First-principles data

formula, space group, method, remark, ΔEf [eV atom⁻¹]
tetragonal O6 Sn1 W1 Yb1, P4mm, r2SCAN, -, -2.41
tetragonal O6 Sn1 Sr1 Ti2, P4/mmm, r2SCAN, -, -2.90
Li3SbS4, I-43m, r2SCAN, -, -0.86
Sr2HfSnO6, I4/m, vdW-DF, doubtful: it includes the strain energy of another functional's geometry, -3.01